First-principles data

rutile titanium(IV) oxide, (001) face, 4.5 Å film | PBE | specific surface energy 1.88 J/m^2 [measured: TiO2 (rutile, P42/mnm): mean surface energy 2.2 J/m² (anhydrous surface)]
rhombohedral MgSnCS in R3m, (11-20) face, 3.8 Å film | MACE-MPA-0 (machine-learned potential) | specific surface energy 0.44 J/m^2
monoclinic ordered Ge0.5Si0.5O2 in P21, (001) face, 7.1 Å film | PET-MAD-S 1.6 (machine-learned potential) | specific surface energy 1.70 J/m^2
hexagonal tantalum niobium phosphide (TaNb2P3) in P-6m2, (11-20) face, 5.0 Å film | PBE | specific surface energy 2.28 J/m^2
Ag (metallic silver), (001) face, 12.2 Å film | PBEsol | specific surface energy 1.10 J/m^2 [measured: Ag (Fm-3m): mean surface energy 1.14 J/m² (crystal-vapor)]
orthorhombic aluminum scandium nitride (AlSc2N3) in Immm, (001) face, 4.6 Å film | revPBE (remark: doubtful: it includes the strain energy of another functional's geometry) | specific surface energy 2.91 J/m^2
orthorhombic hafnium tungsten oxide (HfWO4) in Cmmm, (100) face, 10.1 Å film | r2SCAN (remark: doubtful: it includes the strain energy of another functional's geometry) | specific surface energy 1.21 J/m^2
orthorhombic CaAg intermetallic in Cmcm, (001) face, 9.1 Å film | MACE-MPA-0 (machine-learned potential) | specific surface energy 0.59 J/m^2
hexagonal lithium carbide (LiC6) in P6/mmm, (10-10) face, 7.5 Å film | PBEsol | specific surface energy 4.10 J/m^2
VF2 in P42/mnm, (001) surface, 4.9 Å film | PBE+U (remark: doubtful: it includes the strain energy of another functional's geometry) | specific surface energy 1.11 J/m^2
Ni3Sn-type Mg0.75Cd0.25, (0001) face, 7.7 Å film | RPBE | specific surface energy 0.62 J/m^2
trigonal sodium calcium lanthanum iodide (NaCaLaI6) in P312, (11-20) face, 4.0 Å film | PET-OMat-S+D3(BJ) (machine-learned potential) | specific surface energy 0.29 J/m^2
CuPt-ordered Ga2PAs in R3m, (11-20) surface, 3.9 Å film | r2SCAN (remark: doubtful: it includes the strain energy of another functional's geometry) | specific surface energy 0.62 J/m^2
trigonal Al2NP in P3m1, (11-20) face, 3.5 Å film | r2SCAN | specific surface energy 0.44 J/m^2
monoclinic disilver carbonate, (001) face, 4.9 Å film | r2SCAN | specific surface energy 0.51 J/m^2
tetragonal lanthanum nickel silicide (LaNiSi) in I41md, (110) face, 7.3 Å film | PET-OMat-S (machine-learned potential) | specific surface energy 1.06 J/m^2
cristobalite-type germanium(IV) oxide in P41212, (001) face, 7.2 Å film | LDA (remark: doubtful: it includes the strain energy of another functional's geometry) | specific surface energy 1.72 J/m^2
monoclinic NaOH in P21/m, (010) surface, 15.2 Å film | r²SCAN+D3(BJ) (remark: doubtful: it includes the strain energy of another functional's geometry) | specific surface energy 0.65 J/m^2
orthorhombic ordered Hg0.5Zn0.5F2 in Cmmm, (100) face, 10.5 Å film | LDA | specific surface energy 0.47 J/m^2
rock-salt yttrium monoarsenide in Fm-3m, (001) face, 8.7 Å film | MACE-MPA-0 (machine-learned potential) | specific surface energy 0.75 J/m^2
InAlNSb in P3m1, (11-20) surface, 7.8 Å film | PBEsol | specific surface energy 0.21 J/m^2
orthorhombic MgGeO2 in Pnma, (001) face, 5.0 Å film | SCAN (remark: doubtful: it includes the strain energy of another functional's geometry) | specific surface energy 0.51 J/m^2
hexagonal iron monoselenide, (10-10) face, 9.9 Å film | CHGNet 0.3.0 (machine-learned potential) | specific surface energy 0.35 J/m^2
orthorhombic BaH2 (barium dihydride) in Pnma, (001) face, 11.6 Å film | PBE (remark: doubtful: it includes the strain energy of another functional's geometry) | specific surface energy 0.44 J/m^2